DFT results

C18H48Si4Sn (R3)
functional: r²SCAN+rVV10
me* (DOS): 0.96 mₑ
conduction band effective density of states Nc at room temperature: 2.3e+19 cm^-3
energy separation between the two lowest conduction bands: 0.55 eV
hole effective mass mp*: 28 mₑ
DOS effective mass m*_DOS (holes): 14 mₑ
300 K effective density of valence-band states NV: 1.3e+21 cm^-3

CdErNi4 (F-43m)
functional: r²SCAN
interband contribution to ε2 at 3 eV: 9.3
interband contribution to ε2 at 5 eV: 7.2